Calculated properties

Task: estimate the DFT (r2SCAN) result for Sm$_{3}$RbF$_{10}$ in Fm$\bar{3}$m, #225.
Answer: Rb 4p electron count per atom (filled states) 6.0, Rb 4p-band center vs. VBM (occupied states) -6.40 eV, Sm 5d electron count per atom (filled states) 1.0, Sm 5d-band center vs. VBM (occupied states) -2.03 eV, F 2p electron count per atom (filled states) 5.6 and F 2p-band center vs. VBM (occupied states) -1.20 eV

Q: What does DFT (r2SCAN) give for Ga$_{3}$ZnTi$_{4}$ in Fmmm, #69?
A: The Ga 4p electron count per atom (filled states) is 2.6 and the occupied Ga 4p band center relative to the Fermi level is -3.08 eV.

Task: estimate the DFT (r2SCAN) result for Au$_{2}$Ru$_{3}$Y$_{8}$ in Cmmm, #65.
Answer: Y 4d electron count per atom (filled states) 2.0, occupied Y 4d band center relative to the Fermi level -1.82 eV, Ru 4d electron count per atom (filled states) 7.5, occupied Ru 4d band center relative to the Fermi level -1.91 eV, Au 5d electron count per atom (filled states) 9.5 and occupied Au 5d band center relative to the Fermi level -5.39 eV

Task: estimate the r2SCAN+rVV10 result for VNi$_{2}$Te$_{3}$ in P2$_{1}$/m, #11.
Answer: Te 5p electron count per atom (filled states) 4.3 and occupied Te 5p band center relative to the Fermi level -3.43 eV